Within PBEsol on r2SCAN geometries, the Ni_i defect in diniobium nitride (Nb2N) (space group P-31m, No. 162) (remark: not checked against measurements) is found to have a solution energy (against bulk Ni) of 3.11 eV.

Within PBE0-D3(BJ)//ωB97X-D3(BJ), the gas-phase dissociative electron attachment e⁻ + GeMeBr → GeMe⁻ + Br (remark: not checked against measurements) is found to have a thermochemical threshold energy at 0 K of 2.75 eV.

Within rev-vdW-DF2//r2SCAN+rVV10, the reaction CH3Cl(g) → CH3* + Cl* (dissociative adsorption) at two neighbouring top atoms (bare Si and bare Si) on otherwise H-terminated 4H-SiC(0001) (0.98 nm² cell) (remark: r2SCAN+rVV10 missed its lab check on barriers; a spin crossing wasn't calculated) is found to have an activation barrier (from the adsorbed state) of 0.19 eV, a reverse barrier of 4.43 eV and an overall barrier (largest rise from any state to a later one) of 0.19 eV.

NH3* + O* → NH2* + OH* on IrAl(110) (Al/Ir termination) was studied in harmonic transition-state theory on rev-vdW-DF2 (remark: this method missed its lab check on barriers; the saddle has no imaginary mode on a rigid slab), where its log10 of the forward rate constant in s⁻¹ (200 °C, per site at unit coverages) equals 3.1, its log10 of the forward rate constant in s⁻¹ (300 °C, per site at unit coverages) equals 4.7, its log10 of the forward rate constant in s⁻¹ (400 °C, per site at unit coverages) equals 5.7 and its log10 of the backward rate constant in s⁻¹ (300 °C, per site at unit coverages) equals 6.9.

A Ga atom (bonded to 4 O at 1.81 to 1.90 Å) in amorphous InGaZnO4 generated with a cooling rate of 3 K/ps (defect-free, quenched sample 4) was studied in r2SCAN with semicore states (remark: such values missed their lab check; a learned potential made the glass; the sign means little, as η is near 1), where its quadrupole coupling C_Q of ⁷¹Ga equals -27.5 MHz.

loss of one H atom from adsorbed SiHOH to the surface, forming SiOH* and H*, on Si-terminated WSi2(112) in the tetragonal phase was studied in harmonic transition-state theory on rev-vdW-DF2 (remark: this method missed its lab check on barriers; the barrier may be too low, as DFT didn't follow the whole path), where its log10 of the forward rate constant in s⁻¹ (200 °C) equals 6.6, its log10 of the forward rate constant in s⁻¹ (300 °C) equals 7.8, its log10 of the forward rate constant in s⁻¹ (400 °C) equals 8.6 and its log10 of the backward rate constant in s⁻¹ (300 °C, per site at unit coverages) equals 6.2.

the aqueous oxidation of the Ge-H bond of GeH(GeH3)2-H (a cluster model of germanium) by HO2⁻ (2 further explicit waters, etchant at 1 mol/L, one-step oxidation) was studied in r2SCAN-D4/SMD//B3LYP-D4 (remark: this method missed its lab check; the change with temperature is unreliable; B3LYP-D4 and ωB97M-V disagree, so the saddle may be misplaced; ωB97M-V's barriers for Ge and SiGe are far above those from measured etch rates), where its log10 of the Eyring rate per bond in s⁻¹ (80 °C, 1 mol/L of etchant) equals -0.8.

Tin diffusing interstitially in ditantalum nitride (Ta2N) (space group P-31m, No. 162) was studied in r2SCAN, where its Bader charge of Sn (in the lowest state) equals -0.84 e, its magnetic moment of Sn (in the lowest state) equals 0.0 μB, its relaxation volume (in the lowest state) equals 26.8 Å³ and its shortest Sn-Ta distance (in the lowest state) equals 2.49 Å.

gaseous RhH(CO)2 (name: dicarbonylhydridorhodium) was studied in B2GP-PLYP-D3(BJ)//ωB97X-D3(BJ) (remark: not checked against measurements), where its vertical ionization energy equals 8.43 eV, its adiabatic ionization energy equals 8.25 eV, its vertical electron affinity equals 1.00 eV, its adiabatic electron affinity equals 1.39 eV and its anion vertical detachment energy equals 2.04 eV.

Cobalt diffusion by exchange with a vacancy in titanium disilicide (TiSi2) (space group Fddd, No. 70) (on Ti's site, paired with a vacancy of Ti, axes a < b < c) was studied in RPBE on r2SCAN geometries (remark: not checked against measurements; a structure wasn't relaxed in its final electronic state; an upper bound; activation energies built on it missed their lab check), where its migration barrier (along [011]) equals 3.92 eV, its upper bound on the migration barrier (in all three dimensions) equals 3.93 eV and its top of the highest hop in which the guest moves (above the lowest guest-vacancy pair) equals 2.37 eV.

Within PBEsol on r2SCAN geometries, Li substituting for Pt at the (111) coherent twin boundary in platinum (Pt) (space group Fm-3m, No. 225) (remark: not checked against measurements) is found to have a segregation energy (on the site nearest the fault plane, negative if bound) of 0.033 eV and a segregation energy (on the lowest site near the fault, negative if bound) of -0.023 eV.

Within PBE0-D3(BJ)/SMD//B3LYP-D4, the aqueous cleavage of the Si-O bond of SiF2-O in the ring SiF2O(SiH2O)3 (a cluster model of SiO2) by F⁻ (3 further explicit waters, etchant at 1 mol/L, associative path) (remark: this method missed its lab check; in ωB97M-V/SMD it lies below a neighboring minimum, so is no barrier from that side) is found to have a Gibbs energy of the first transition state relative to the separated reactants (Si-F forms, 25 °C) of 26.3 kJ/mol.

Within HSE06, Ti3O (space group P-31c) (r2SCAN structure) is found to have a mean Fermi velocity of 1.91 ×10⁵ m/s.

The N_O-Al_Si complex in α-quartz silicon dioxide (charge +1, spin 1/2, about C1 symmetry, nucleus: Si with 4 O at 1.59 to 1.65 Å, 4.19 Å from the atom with the most spin) was studied in HSE06 (remark: the isotropic part lacks core polarization), where its principal ²⁹Si hyperfine value (smallest in size) equals -4.04 MHz, its principal ²⁹Si hyperfine value (middle in size) equals -4.06 MHz and its principal ²⁹Si hyperfine value (largest in size) equals -5.86 MHz.

Within r2SCAN, the N_i-Si_Ga complex in gallium(III) nitride (GaN) (charge 0, Cs symmetry, local vibrational mode: the 6th highest of 11) (remark: may lie within the host's longitudinal optical band) is found to have an isotope shift of the harmonic wavenumber (³⁰Si in place of ²⁸Si at the defect's Si) of -4.5 cm-1 and an isotope shift of the harmonic wavenumber (¹⁵N in place of ¹⁴N at an N 1.79 Å from the defect's Si) of -10.4 cm-1.

one In atom on free-standing monolayer 1H-WSe2 with two neighbouring Se vacancies in the upper face (where it lands from above, in a periodic sheet of 79 atoms) was studied in HSE06+rVV10 on r2SCAN+rVV10 geometries, where its highest filled level relative to the vacuum (on the atom's side) equals -4.97 eV and its lowest empty level relative to the vacuum (on the atom's side) equals -4.04 eV.

Within r2SCAN+rVV10//rev-vdW-DF2, c-[C(C(CH2)2)CCHC(CH3)CHCH] adsorbed on Ru(10-15) (remark: the same calculation in rev-vdW-DF2 missed its lab check) is found to have a formation energy (against CH4(g) and H2(g)) of 7.54 eV.

Within r2SCAN, an O atom (bonded to 2 In and 1 Ga; 3.46 Å from the defect) at interstitial H (charge +1; as a hydroxyl; nearest metals Zn at 2.5 Å, In at 2.6 Å, Ga at 2.6 Å, In at 2.7 Å and In at 3.0 Å) in non-crystalline In–Ga–Zn oxide with [In]:[Ga]:[Zn] = 4:1:1 (remark: such values missed their lab check; a learned potential made the glass) is found to have a quadrupole coupling C_Q of ¹⁷O of 4.44 MHz and a field-gradient asymmetry η of 0.49.

Within r2SCAN, an In atom (bonded to 6 O; 3.92 Å from the defect) at an O vacancy (charge 0; the missing O was bonded to 2 In, 1 Ga and 1 Zn; nearest metals In at 1.5 Å, In at 1.7 Å, Ga at 2.3 Å, Zn at 2.9 Å and Ga at 3.4 Å) in amorphous In-Ga-Zn oxide (In:Ga:Zn = 3:1:2) (remark: not checked against measurements; a learned potential made the glass; includes a lasting rearrangement of the glass; with the core hole its sign may differ) is found to have an initial-state In 1s binding-energy shift (relative to its element's mean in the defect-free film) of 0.20 eV and an initial-state In 1s binding-energy shift (relative to the same atom without the defect) of 0.20 eV.

The O_i-V_Si complex in beta-silicon nitride (charge -3, spin 1/2, about Cs symmetry, nucleus: N with 2 Si at 1.61 to 1.62 Å, 3.65 Å from the atom with the most spin) was studied in HSE06, where its net p spin on the atom (in its PAW sphere) equals 0.011 electrons.

Within RPBE + Boltzmann transport with electron-phonon scattering, Heusler LuPd2In (space group Fm-3m) (remark: the same calculation in r2SCAN missed its lab check) is found to have a phonon-limited resistivity at 295 K of 15.1 μΩ cm and an electron mean free path at 295 K, as ρλ over the phonon-limited resistivity of 6.85 nm.

Within RPBE + a wind-force scattering model, the jump of one host Rh atom into a neighboring Rh vacancy in Rh2Si (space group Pnma) (2.77 Å jump with fractional vector 0.32, -0.5, 0.13, from the 4c Rh site whose nearest neighbor is Si at 2.47 Å to the 4c Rh site whose nearest neighbor is Si at 2.39 Å) (remark: the same calculation in r2SCAN missed its lab check; its sign is often wrong in transition metals) is found to have an electron-wind coefficient K, the wind's effective charge times the resistivity (negative if pushed along the electron flow) (current along the jump) of -248 μΩ cm.

the Ni(CH2CHCH2)_ads → Ni_ads + CH2CHCH2_ads step on the Si-terminated NiSi2(111) surface was studied in rev-vdW-DF2 (remark: the saddle is mainly another motion than the bond's breaking), where its Ni-C distance in the transition state (breaking bond) equals 2.02 Å, its magnitude of the transition state's imaginary frequency (rigid slab) equals 19 cm-1, its net Bader charge on the adsorbate in the transition state equals -0.58 e and its zero-point correction to the forward barrier equals -0.02 eV.

the short-circuited TiN(111)/Pca2_1-HfO2(001)/TiN(111) heterostructure with each electrode terminated by its Ti plane (4 cation planes thick, rock-salt TiN strained to fit the film, abrupt single-domain model, polarization counted from cubic fluorite) was studied in r2SCAN+rVV10 (remark: not checked against measurements), where its mean out-of-plane polar cation-anion offset in the bulk equals 0.29 Å.